Relaxed structures from a DFT study of the etch step (*O)SiF2(CH3) + HF(g) → *OH + SiF3(CH3)(g) (HF breaking the last Si-O back bond) on α-cristobalite SiO2(101) with 4.9 single silanols per nm²

They can include metastable forms, forms that only their symmetry keeps from distorting, and reference structures, such as a clean host or a free molecule. Many lattices were held, and may come from another functional. Learned potentials proposed many of the starting structures, and made any amorphous part.

A slab (1 C, 3 F, 19 H, 64 O and 33 Si atoms), relaxed in r2SCAN+rVV10 with the first 40 atoms held:
120
Lattice="12.8567 0 0 -2.0524 12.6918 0 0 0 25" pbc="T T F"
H 7.08 2.814 6
H 3.353 5.987 6
H -0.375 9.16 6
H 8.755 12.333 6
H 1.73 0.184 6.474
H 10.859 3.357 6.474
H 7.132 6.53 6.474
H 3.405 9.703 6.474
O 5.86 1.102 7.332
O 2.133 4.275 7.332
O 11.262 7.448 7.332
O 7.535 10.621 7.332
Si 6.589 2.542 7.355
Si 2.862 5.715 7.355
Si -0.866 8.888 7.355
Si 8.264 12.061 7.355
Si 2.254 0.295 7.843
O 9.267 0.518 7.774
Si 11.383 3.467 7.843
O 5.539 3.691 7.774
Si 7.656 6.64 7.843
O 1.812 6.864 7.774
Si 3.929 9.813 7.843
O 10.941 10.037 7.774
O 0 2.816 7.898
O 9.129 5.989 7.898
O 5.402 9.162 7.898
O 1.675 12.335 7.898
Si 5.232 0.017 8.345
O 2.383 1.84 8.29
Si 1.505 3.19 8.345
O 11.512 5.013 8.29
Si 10.634 6.363 8.345
O 7.785 8.186 8.29
Si 6.907 9.536 8.345
O 4.058 11.358 8.29
O 7.806 2.577 8.414
O 4.078 5.75 8.414
O 0.351 8.923 8.414
O 9.481 12.096 8.414
Si 9.109 1.722 8.848
Si 10.777 11.239 8.847
O 10.411 2.676 8.865
Si 5.378 4.893 8.855
O 6.681 5.848 8.865
Si 1.646 8.064 8.855
O 2.953 9.017 8.867
O -0.771 12.188 8.868
O 5.264 0.637 9.836
O 1.548 3.824 9.827
O 10.69 7.014 9.813
O 6.904 10.136 9.853
O 1.412 7.494 10.347
O 10.523 10.682 10.338
O 8.939 1.15 10.351
O 5.197 4.311 10.352
O 0.157 2.088 11.214
O 9.232 5.321 11.183
Si 10.019 6.738 11.246
Si 4.625 0.361 11.287
Si 0.897 3.529 11.267
Si 6.319 9.881 11.338
O 1.821 11.619 11.269
O 5.506 8.486 11.362
O 3.588 1.544 11.65
O -0.153 4.7 11.624
O 8.999 7.939 11.578
O 5.326 11.101 11.738
Si 11.082 10.822 11.848
Si 9.465 1.375 11.867
Si 5.701 4.503 11.883
Si 1.933 7.63 11.875
O -0.303 10.168 11.922
O 3.402 6.985 11.994
O 10.923 0.726 12.098
O 7.182 3.892 12.09
O 9.59 2.937 12.248
Si 8.721 4.298 12.338
O 5.792 6.055 12.302
O 2.054 9.183 12.325
Si 1.208 10.553 12.335
O -1.608 12.374 12.295
O 5.8 0.4 12.403
Si 12.474 1.071 12.363
O 2.055 3.539 12.397
O 11.178 6.728 12.371
Si 4.904 7.406 12.422
O 7.501 9.885 12.441
O 8.41 0.623 12.834
Si 3.389 2.706 12.767
O 4.678 3.675 12.829
Si -0.38 5.845 12.752
O 0.908 6.82 12.832
Si 8.829 9.014 12.785
O 10.079 10.044 12.838
Si 5.105 12.308 12.78
O -0.186 1.781 13.819
O 8.915 5.017 13.789
O 1.322 11.174 13.836
O 4.856 7.981 13.922
H 0.892 12.021 14
H 0.702 1.742 14.199
O 3.057 2.028 14.211
H 9.815 5.002 14.15
O -0.759 5.139 14.17
H 8.648 7.283 14.183
O 8.687 8.248 14.195
H -0.416 4.251 14.327
O 4.922 11.695 14.29
H 5.602 8.418 14.362
H 3.791 1.68 14.733
H 6.048 10.5 14.798
F 6.424 9.774 15.27
F 5.055 0.404 15.38
H 2.705 9.947 15.567
Si 4.076 11.944 15.667
C 3.324 10.428 16.326
H 4.107 9.731 16.634
F 5.082 12.598 16.695
H 2.702 10.656 17.195

A slab (1 C, 3 F, 19 H, 64 O and 33 Si atoms), relaxed in r2SCAN+rVV10 with the first 40 atoms held:
120
Lattice="12.8567 0 0 -2.0524 12.6918 0 0 0 25" pbc="T T F"
H 7.08 2.814 6
H 3.353 5.987 6
H -0.375 9.16 6
H 8.755 12.333 6
H 1.73 0.184 6.474
H 10.859 3.357 6.474
H 7.132 6.53 6.474
H 3.405 9.703 6.474
O 5.86 1.102 7.332
O 2.133 4.275 7.332
O 11.262 7.448 7.332
O 7.535 10.621 7.332
Si 6.589 2.542 7.355
Si 2.862 5.715 7.355
Si -0.866 8.888 7.355
Si 8.264 12.061 7.355
Si 2.254 0.295 7.843
O 9.267 0.518 7.774
Si 11.383 3.467 7.843
O 5.539 3.691 7.774
Si 7.656 6.64 7.843
O 1.812 6.864 7.774
Si 3.929 9.813 7.843
O 10.941 10.037 7.774
O 0 2.816 7.898
O 9.129 5.989 7.898
O 5.402 9.162 7.898
O 1.675 12.335 7.898
Si 5.232 0.017 8.345
O 2.383 1.84 8.29
Si 1.505 3.19 8.345
O 11.512 5.013 8.29
Si 10.634 6.363 8.345
O 7.785 8.186 8.29
Si 6.907 9.536 8.345
O 4.058 11.358 8.29
O 7.806 2.577 8.414
O 4.078 5.75 8.414
O 0.351 8.923 8.414
O 9.481 12.096 8.414
Si 9.11 1.723 8.846
Si 10.774 11.235 8.849
O 10.41 2.678 8.866
Si 5.379 4.893 8.852
O 6.68 5.85 8.865
Si 1.65 8.064 8.857
O 2.954 9.021 8.865
O -0.773 12.185 8.869
O 5.241 0.625 9.844
O 1.543 3.82 9.831
O 10.671 7.02 9.815
O 6.925 10.169 9.833
O 8.94 1.15 10.349
O 5.206 4.31 10.349
O 10.499 10.651 10.326
O 1.459 7.491 10.355
O 0.144 2.117 11.246
O 9.213 5.339 11.194
Si 9.999 6.754 11.25
Si 4.585 0.392 11.299
Si 0.896 3.552 11.283
O 5.47 8.521 11.27
Si 6.282 9.915 11.286
O 1.772 11.663 11.335
O -0.146 4.74 11.622
O 8.969 7.949 11.593
O 5.287 11.145 11.649
O 3.599 1.614 11.653
Si 11.055 10.805 11.837
Si 9.471 1.387 11.861
Si 5.701 4.528 11.877
Si 1.937 7.682 11.894
O -0.343 10.129 11.911
O 10.92 0.74 12.112
O 7.175 3.913 12.116
O 3.413 7.067 12.111
O 9.58 2.948 12.237
O 5.813 6.096 12.246
O -1.632 12.362 12.235
O 2.041 9.24 12.307
O 5.78 0.422 12.407
Si 12.481 1.066 12.373
O 2.05 3.581 12.418
Si 8.718 4.311 12.351
O 11.159 6.753 12.376
Si 4.951 7.455 12.39
O 7.438 9.937 12.419
Si 1.136 10.581 12.379
Si -0.383 5.885 12.747
Si 5.089 12.339 12.704
O 8.404 0.625 12.82
Si 3.388 2.753 12.796
O 4.662 3.747 12.835
O 0.896 6.869 12.832
Si 8.757 9.052 12.762
O 10.032 10.043 12.835
O -0.154 1.718 13.845
O 8.947 5.01 13.805
O 5.128 8.107 13.866
O 1.021 11.187 13.861
H 0.725 1.609 14.234
O 3.09 2.09 14.243
H 9.849 4.951 14.156
O -0.765 5.194 14.172
O 8.417 8.322 14.171
O 4.963 11.614 14.227
H 8.769 7.435 14.315
H 6.007 8.063 14.266
H 1.742 11.687 14.277
H -0.307 4.383 14.418
H 5.729 11.053 14.452
H 3.773 1.55 14.663
F 2.977 12.637 15.019
H 2.921 9.634 15.702
Si 4.102 11.746 15.938
F 5.496 10.947 16.343
C 2.93 10.426 16.46
H 1.906 10.78 16.578
F 6.473 0.328 16.841
H 3.275 9.971 17.39

A slab (1 C, 3 F, 19 H, 64 O and 33 Si atoms), relaxed in r2SCAN+rVV10 with the first 40 atoms held:
120
Lattice="12.8567 0 0 -2.0524 12.6918 0 0 0 25" pbc="T T F"
H 7.08 2.814 6
H 3.353 5.987 6
H -0.375 9.16 6
H 8.755 12.333 6
H 1.73 0.184 6.474
H 10.859 3.357 6.474
H 7.132 6.53 6.474
H 3.405 9.703 6.474
O 5.86 1.102 7.332
O 2.133 4.275 7.332
O 11.262 7.448 7.332
O 7.535 10.621 7.332
Si 6.589 2.542 7.355
Si 2.862 5.715 7.355
Si -0.866 8.888 7.355
Si 8.264 12.061 7.355
Si 2.254 0.295 7.843
O 9.267 0.518 7.774
Si 11.383 3.467 7.843
O 5.539 3.691 7.774
Si 7.656 6.64 7.843
O 1.812 6.864 7.774
Si 3.929 9.813 7.843
O 10.941 10.037 7.774
O 0 2.816 7.898
O 9.129 5.989 7.898
O 5.402 9.162 7.898
O 1.675 12.335 7.898
Si 5.232 0.017 8.345
O 2.383 1.84 8.29
Si 1.505 3.19 8.345
O 11.512 5.013 8.29
Si 10.634 6.363 8.345
O 7.785 8.186 8.29
Si 6.907 9.536 8.345
O 4.058 11.358 8.29
O 7.806 2.577 8.414
O 4.078 5.75 8.414
O 0.351 8.923 8.414
O 9.481 12.096 8.414
Si 9.107 1.719 8.855
O 10.408 2.676 8.865
Si 5.379 4.894 8.853
O 6.682 5.849 8.864
Si 1.651 8.064 8.852
O 2.952 9.021 8.865
Si 10.778 11.237 8.854
O -0.774 12.191 8.866
O 5.232 0.643 9.838
O 1.519 3.832 9.823
O 10.655 7.011 9.82
O 6.941 10.184 9.817
O 1.46 7.476 10.345
O 10.567 10.66 10.348
O 8.918 1.151 10.357
O 5.193 4.333 10.357
O 0.06 2.166 11.24
O 9.193 5.346 11.224
O 5.434 8.541 11.207
Si 6.242 9.946 11.244
Si 4.564 0.426 11.291
Si 0.838 3.588 11.26
Si 9.973 6.767 11.256
O 1.699 11.716 11.289
O 3.586 1.663 11.638
O -0.184 4.798 11.583
O 8.948 7.972 11.581
O 5.236 11.169 11.553
Si 9.381 1.367 11.897
Si 5.662 4.567 11.891
Si 1.918 7.702 11.883
Si 11.034 10.863 11.887
O 3.394 7.105 12.149
O -0.361 10.228 12.122
O 10.852 0.759 12.157
O 7.128 3.951 12.153
O 2.028 9.272 12.236
O 9.495 2.933 12.272
O 5.785 6.138 12.255
O -1.692 12.428 12.259
O 5.725 0.409 12.425
Si 12.404 1.125 12.384
O 1.994 3.624 12.388
Si 8.678 4.32 12.379
O 11.13 6.791 12.388
Si 4.937 7.507 12.361
O 7.384 9.948 12.389
Si 1.175 10.637 12.388
Si -0.409 5.919 12.735
Si 8.708 9.084 12.738
Si 5.016 12.254 12.739
O 8.317 0.585 12.834
Si 3.333 2.802 12.771
O 4.6 3.806 12.842
O 0.866 6.912 12.827
O 9.973 10.086 12.833
O -0.206 1.81 13.843
O 8.919 5.025 13.83
O 5.176 8.226 13.812
O 1.333 11.251 13.883
H 6.085 8.172 14.147
O 8.347 8.346 14.146
H 5.003 10.526 14.146
O 4.75 11.461 14.139
H 2.215 11.553 14.131
H 0.695 1.746 14.191
O 2.973 2.153 14.213
H 9.826 4.975 14.169
O -0.768 5.195 14.15
H -0.365 4.339 14.334
H 8.709 7.464 14.293
H 3.627 1.611 14.668
F 4.954 0.54 15.503
H 3.512 10.201 16.207
H 1.901 10.661 16.773
C 2.972 10.792 16.948
Si 3.419 12.554 16.855
F 7.014 0.144 16.953
H 3.207 10.4 17.941
F 4.777 0.693 18.003

A slab (1 C, 3 F, 19 H, 64 O and 33 Si atoms), relaxed in r2SCAN+rVV10 with the first 40 atoms held:
120
Lattice="12.8567 0 0 -2.0524 12.6918 0 0 0 25" pbc="T T F"
H 7.08 2.814 6
H 3.353 5.987 6
H -0.375 9.16 6
H 8.755 12.333 6
H 1.73 0.184 6.474
H 10.859 3.357 6.474
H 7.132 6.53 6.474
H 3.405 9.703 6.474
O 5.86 1.102 7.332
O 2.133 4.275 7.332
O 11.262 7.448 7.332
O 7.535 10.621 7.332
Si 6.589 2.542 7.355
Si 2.862 5.715 7.355
Si -0.866 8.888 7.355
Si 8.264 12.061 7.355
Si 2.254 0.295 7.843
O 9.267 0.518 7.774
Si 11.383 3.467 7.843
O 5.539 3.691 7.774
Si 7.656 6.64 7.843
O 1.812 6.864 7.774
Si 3.929 9.813 7.843
O 10.941 10.037 7.774
O 0 2.816 7.898
O 9.129 5.989 7.898
O 5.402 9.162 7.898
O 1.675 12.335 7.898
Si 5.232 0.017 8.345
O 2.383 1.84 8.29
Si 1.505 3.19 8.345
O 11.512 5.013 8.29
Si 10.634 6.363 8.345
O 7.785 8.186 8.29
Si 6.907 9.536 8.345
O 4.058 11.358 8.29
O 7.806 2.577 8.414
O 4.078 5.75 8.414
O 0.351 8.923 8.414
O 9.481 12.096 8.414
Si 9.11 1.722 8.845
O 10.409 2.679 8.864
Si 5.379 4.893 8.856
O 6.68 5.851 8.865
Si 1.649 8.064 8.851
O 2.955 9.017 8.869
Si 10.778 11.237 8.852
O -0.773 12.189 8.866
O 5.254 0.641 9.832
O 1.546 3.831 9.825
O 10.672 7.014 9.818
O 6.89 10.169 9.835
O 8.945 1.138 10.339
O 1.438 7.463 10.335
O 10.544 10.663 10.342
O 5.204 4.329 10.362
O 0.157 2.118 11.232
O 9.199 5.349 11.207
Si 4.61 0.394 11.29
Si 0.899 3.557 11.273
Si 9.999 6.756 11.255
O 5.499 8.511 11.319
Si 6.281 9.933 11.309
O 1.779 11.67 11.286
O 3.592 1.601 11.628
O -0.149 4.738 11.614
O 8.985 7.96 11.599
O 5.265 11.125 11.709
Si 9.464 1.379 11.853
Si 5.691 4.515 11.898
Si 1.927 7.655 11.866
Si 11.089 10.828 11.86
O -0.298 10.183 11.979
O 10.923 0.747 12.103
O 7.169 3.91 12.134
O 3.402 7.025 12.069
O 9.581 2.946 12.215
O 2.076 9.214 12.246
O 5.795 6.08 12.305
O -1.624 12.385 12.268
O 5.795 0.449 12.394
Si 12.477 1.086 12.37
O 2.059 3.595 12.402
Si 8.717 4.303 12.353
O 11.158 6.745 12.382
Si 4.923 7.433 12.382
O 7.476 9.963 12.393
Si 1.222 10.584 12.362
Si -0.385 5.875 12.746
O 8.404 0.631 12.81
Si 3.374 2.726 12.775
O 4.656 3.714 12.847
O 0.891 6.866 12.827
Si 8.776 9.075 12.759
O 10.067 10.045 12.843
Si 5.086 12.323 12.778
O -0.166 1.772 13.832
O 8.948 4.976 13.82
O 1.355 11.221 13.839
O 4.996 8.088 13.89
H 0.728 1.702 14.199
O 3.025 2.04 14.206
H 9.859 4.945 14.151
O -0.755 5.169 14.167
O 8.409 8.355 14.169
H 8.764 7.473 14.331
H 5.88 8.246 14.253
O 4.909 11.742 14.277
H -0.349 4.315 14.359
H 3.531 1.276 14.51
H 1.914 10.731 14.463
H 3.826 9 14.667
H 7.079 2.084 15.109
F 3.154 9.478 15.144
Si 4.555 12.455 15.69
H 8.492 1.312 15.833
F 2.974 12.638 15.771
C 7.405 1.397 15.895
F 4.955 11.452 16.839
H 7.147 1.839 16.86

A slab (1 C, 3 F, 19 H, 64 O and 33 Si atoms), relaxed in r2SCAN+rVV10 with the first 40 atoms held:
120
Lattice="12.8567 0 0 -2.0524 12.6918 0 0 0 25" pbc="T T F"
H 7.08 2.814 6
H 3.353 5.987 6
H -0.375 9.16 6
H 8.755 12.333 6
H 1.73 0.184 6.474
H 10.859 3.357 6.474
H 7.132 6.53 6.474
H 3.405 9.703 6.474
O 5.86 1.102 7.332
O 2.133 4.275 7.332
O 11.262 7.448 7.332
O 7.535 10.621 7.332
Si 6.589 2.542 7.355
Si 2.862 5.715 7.355
Si -0.866 8.888 7.355
Si 8.264 12.061 7.355
Si 2.254 0.295 7.843
O 9.267 0.518 7.774
Si 11.383 3.467 7.843
O 5.539 3.691 7.774
Si 7.656 6.64 7.843
O 1.812 6.864 7.774
Si 3.929 9.813 7.843
O 10.941 10.037 7.774
O 0 2.816 7.898
O 9.129 5.989 7.898
O 5.402 9.162 7.898
O 1.675 12.335 7.898
Si 5.232 0.017 8.345
O 2.383 1.84 8.29
Si 1.505 3.19 8.345
O 11.512 5.013 8.29
Si 10.634 6.363 8.345
O 7.785 8.186 8.29
Si 6.907 9.536 8.345
O 4.058 11.358 8.29
O 7.806 2.577 8.414
O 4.078 5.75 8.414
O 0.351 8.923 8.414
O 9.481 12.096 8.414
Si 5.376 4.891 8.849
Si 1.647 8.065 8.846
Si 10.78 11.239 8.847
Si 9.109 1.72 8.851
O 10.408 2.678 8.863
O 6.677 5.85 8.868
O 2.957 9.014 8.871
O -0.771 12.191 8.865
O 5.263 0.653 9.826
O 1.57 3.848 9.814
O 10.66 6.999 9.83
O 6.903 10.13 9.851
O 8.953 1.131 10.347
O 5.17 4.299 10.338
O 1.411 7.486 10.335
O 10.569 10.666 10.338
O 0.172 2.131 11.191
Si 4.661 0.396 11.297
Si 0.924 3.561 11.258
O 9.226 5.385 11.309
Si 10.047 6.778 11.306
O 1.886 11.641 11.303
Si 6.355 9.953 11.356
O 5.554 8.546 11.477
O -0.119 4.738 11.609
O 3.606 1.563 11.656
O 9.078 8.009 11.678
O 5.343 11.163 11.705
Si 1.96 7.63 11.845
Si -1.697 10.859 11.834
Si 9.499 1.383 11.855
Si 5.711 4.461 11.854
O 3.437 6.973 11.938
O -0.23 10.193 11.929
O 7.185 3.832 12.007
O 10.962 0.742 12.08
O 9.62 2.953 12.192
O -1.542 12.422 12.216
Si 12.514 1.095 12.333
O 5.822 6.026 12.263
O 2.12 9.177 12.294
Si 1.284 10.562 12.349
O 5.859 0.484 12.38
O 2.084 3.577 12.387
Si 8.699 4.274 12.366
O 11.24 6.75 12.398
Si 4.938 7.364 12.367
O 7.566 10.007 12.416
O 8.46 0.644 12.848
Si 3.394 2.714 12.779
O 4.685 3.689 12.838
Si -0.324 5.855 12.766
O 0.968 6.835 12.842
Si 8.879 9.138 12.826
Si 5.135 12.35 12.781
O 10.164 10.121 12.858
O -0.128 1.789 13.795
O 1.401 11.24 13.819
O 8.721 4.826 13.884
O 4.936 7.897 13.935
H 0.767 1.73 14.159
O 3.041 2.072 14.228
O -0.613 5.139 14.193
H 9.526 5.222 14.234
H -0.428 4.194 14.257
O 8.683 8.437 14.26
O 4.914 11.717 14.251
H 3.646 1.422 14.609
H 4.544 7.283 14.567
H 1.627 10.685 14.572
H 5.817 8.845 14.819
H 7.976 8.769 14.835
F 6.367 9.321 15.449
F 5.186 0.359 15.601
Si 4.186 11.848 15.672
F 3.281 10.549 15.879
H 7.962 0.307 16.931
H 6.014 11.243 17.135
C 5.324 12.087 17.073
H 4.781 12.17 18.017

A slab (1 C, 3 F, 19 H, 64 O and 33 Si atoms), relaxed in r2SCAN+rVV10 with the first 40 atoms held:
120
Lattice="12.8567 0 0 -2.0524 12.6918 0 0 0 25" pbc="T T F"
H 7.08 2.814 6
H 3.353 5.987 6
H -0.375 9.16 6
H 8.755 12.333 6
H 1.73 0.184 6.474
H 10.859 3.357 6.474
H 7.132 6.53 6.474
H 3.405 9.703 6.474
O 5.86 1.102 7.332
O 2.133 4.275 7.332
O 11.262 7.448 7.332
O 7.535 10.621 7.332
Si 6.589 2.542 7.355
Si 2.862 5.715 7.355
Si -0.866 8.888 7.355
Si 8.264 12.061 7.355
Si 2.254 0.295 7.843
O 9.267 0.518 7.774
Si 11.383 3.467 7.843
O 5.539 3.691 7.774
Si 7.656 6.64 7.843
O 1.812 6.864 7.774
Si 3.929 9.813 7.843
O 10.941 10.037 7.774
O 0 2.816 7.898
O 9.129 5.989 7.898
O 5.402 9.162 7.898
O 1.675 12.335 7.898
Si 5.232 0.017 8.345
O 2.383 1.84 8.29
Si 1.505 3.19 8.345
O 11.512 5.013 8.29
Si 10.634 6.363 8.345
O 7.785 8.186 8.29
Si 6.907 9.536 8.345
O 4.058 11.358 8.29
O 7.806 2.577 8.414
O 4.078 5.75 8.414
O 0.351 8.923 8.414
O 9.481 12.096 8.414
Si 9.099 1.722 8.836
O 10.411 2.665 8.871
Si 5.381 4.891 8.852
O 6.68 5.85 8.863
Si 1.652 8.066 8.859
O 2.955 9.022 8.865
Si 10.777 11.237 8.854
O -0.773 12.19 8.867
O 5.264 0.646 9.831
O 1.545 3.798 9.84
O 10.681 7.018 9.817
O 6.938 10.178 9.824
O 8.83 1.141 10.321
O 5.217 4.292 10.342
O 1.477 7.513 10.37
O 10.545 10.675 10.35
O 9.285 5.296 11.2
Si 4.646 0.402 11.299
O 0.201 2.118 11.348
Si 0.954 3.55 11.32
Si 10.035 6.73 11.261
O 5.505 8.521 11.264
Si 6.305 9.924 11.281
O 1.815 11.674 11.293
O -0.088 4.743 11.649
O 8.986 7.9 11.623
O 5.307 11.144 11.635
O 3.633 1.601 11.663
Si 9.452 1.34 11.789
O 10.9 0.651 11.871
Si 5.734 4.518 11.863
Si 1.972 7.693 11.907
Si 11.079 10.826 11.873
O -0.293 10.213 11.979
O 7.212 3.9 12.089
O 3.449 7.081 12.119
O 9.598 2.883 12.219
O 5.855 6.09 12.199
Si 8.759 4.264 12.34
O 2.07 9.25 12.341
O -1.673 12.371 12.338
O 5.85 0.436 12.39
Si 12.392 1.056 12.367
O 2.129 3.598 12.426
O 11.203 6.748 12.378
Si 4.998 7.447 12.377
O 7.488 9.94 12.384
Si 1.218 10.623 12.376
Si 3.455 2.739 12.814
O 4.707 3.76 12.843
Si -0.337 5.89 12.764
Si 8.778 9.04 12.757
O 10.078 9.997 12.841
Si 5.109 12.276 12.762
O 8.475 0.561 12.851
O 0.934 6.885 12.85
O 12.368 1.749 13.834
O 8.992 4.937 13.805
O 1.294 11.354 13.824
O 5.215 8.061 13.864
H 9.902 4.912 14.137
H 6.14 8.14 14.143
O -0.718 5.203 14.192
O 8.395 8.338 14.178
O 4.979 11.603 14.211
H 9.424 0.384 14.252
H 3.109 1.126 14.319
O 3.31 2.068 14.273
H 8.754 7.459 14.347
H -0.256 4.392 14.431
H 11.762 1.34 14.469
H 1.78 10.931 14.544
F 10.071 0.36 14.944
Si 4.611 11.302 15.746
F 3.181 10.583 15.757
H 5.852 9.268 16.214
H 6.857 10.712 16.445
F 4.372 12.683 16.477
C 5.86 10.29 16.599
H 5.663 10.252 17.673

A slab (1 C, 3 F, 19 H, 64 O and 33 Si atoms), relaxed in r2SCAN+rVV10 with the first 40 atoms held:
120
Lattice="12.8567 0 0 -2.0524 12.6918 0 0 0 25" pbc="T T F"
H 7.08 2.814 6
H 3.353 5.987 6
H -0.375 9.16 6
H 8.755 12.333 6
H 1.73 0.184 6.474
H 10.859 3.357 6.474
H 7.132 6.53 6.474
H 3.405 9.703 6.474
O 5.86 1.102 7.332
O 2.133 4.275 7.332
O 11.262 7.448 7.332
O 7.535 10.621 7.332
Si 6.589 2.542 7.355
Si 2.862 5.715 7.355
Si -0.866 8.888 7.355
Si 8.264 12.061 7.355
Si 2.254 0.295 7.843
O 9.267 0.518 7.774
Si 11.383 3.467 7.843
O 5.539 3.691 7.774
Si 7.656 6.64 7.843
O 1.812 6.864 7.774
Si 3.929 9.813 7.843
O 10.941 10.037 7.774
O 0 2.816 7.898
O 9.129 5.989 7.898
O 5.402 9.162 7.898
O 1.675 12.335 7.898
Si 5.232 0.017 8.345
O 2.383 1.84 8.29
Si 1.505 3.19 8.345
O 11.512 5.013 8.29
Si 10.634 6.363 8.345
O 7.785 8.186 8.29
Si 6.907 9.536 8.345
O 4.058 11.358 8.29
O 7.806 2.577 8.414
O 4.078 5.75 8.414
O 0.351 8.923 8.414
O 9.481 12.096 8.414
Si 9.107 1.72 8.85
Si 10.774 11.239 8.848
O 10.41 2.674 8.865
Si 5.379 4.893 8.854
O 6.681 5.848 8.865
Si 1.649 8.066 8.858
O 2.955 9.02 8.866
O -0.772 12.187 8.868
O 5.273 0.65 9.826
O 1.547 3.804 9.839
O 10.676 7.012 9.817
O 6.913 10.152 9.839
O 8.918 1.147 10.348
O 10.507 10.681 10.337
O 5.197 4.317 10.353
O 1.446 7.514 10.364
O 0.114 2.099 11.233
O 9.229 5.316 11.196
O 1.784 11.646 11.229
Si 4.611 0.377 11.265
Si 0.889 3.522 11.282
Si 10.005 6.739 11.252
O 5.5 8.502 11.326
Si 6.293 9.912 11.309
O 3.578 1.573 11.601
O -0.131 4.723 11.63
O 8.98 7.934 11.592
O 5.285 11.13 11.658
Si 9.423 1.356 11.872
Si 5.691 4.519 11.885
Si 1.931 7.681 11.903
O -0.327 10.18 11.922
Si 11.054 10.823 11.85
O 10.884 0.708 12.094
O 7.169 3.909 12.111
O 3.404 7.061 12.096
O 9.56 2.919 12.255
O 5.78 6.073 12.293
O 2.027 9.238 12.349
Si 1.176 10.606 12.322
O -1.642 12.376 12.298
O 5.766 0.409 12.397
Si 12.429 1.068 12.368
O 2.034 3.504 12.432
Si 8.715 4.293 12.351
O 11.169 6.737 12.374
Si 4.936 7.448 12.429
O 7.473 9.928 12.413
O 8.366 0.602 12.835
Si 3.396 2.695 12.759
O 4.659 3.696 12.827
Si -0.378 5.869 12.752
O 0.894 6.862 12.841
Si 8.777 9.036 12.77
O 10.055 10.031 12.837
Si 5.06 12.281 12.766
O -0.248 1.767 13.832
O 8.932 5.002 13.803
O 1.279 11.277 13.801
O 5.01 8.063 13.921
H 0.934 12.17 13.923
O 3.138 1.946 14.187
H 9.834 4.97 14.155
O -0.751 5.162 14.173
H 8.691 7.352 14.241
O 8.506 8.297 14.182
O 4.842 11.604 14.213
H 0.614 1.671 14.253
H -0.39 4.284 14.337
H 5.841 8.368 14.306
H 3.899 1.688 14.722
H 2.551 9.674 15.173
Si 4.029 11.561 15.597
F 5.127 0.15 15.661
C 3.177 10.006 16
F 6.565 9.635 16.121
H 3.916 9.229 16.207
H 6.334 10.455 16.495
F 5.131 11.841 16.735
H 2.546 10.14 16.882
